Computed values

With DFT (r2SCAN), we obtain for the recoil ejection of HfCl from the surface of Cl-modified a-HfO₂ (O → 2 Cl, 0.8 per nm²), initially bare (kick along the outward normal to the group HfCl as a whole with ligands that it shared with its neighbours, which has 5 Hf-O and 1 Cl-Hf bonds to the surface and whose Hf lies 1.50 Å below the highest atom, 1.19 nm² cell at 0 K) (remark: a learned potential made the glass; on a coarse k-mesh that may miss the band edges) a calculated band gap of the slab (before the kick) of 4.40 eV.